* LiSrYMg3N4 (No. 7): r2SCAN+U ΔSCF, scaled to measurement predicted lowest Ce³⁺ 4f → 5d excitation energy 1.69 eV
* Al3HS4 (No. 5), Be_Al: the study of a defect (r2SCAN, against HSE06's band edges) dopant formation energy at mid-gap 1.66 eV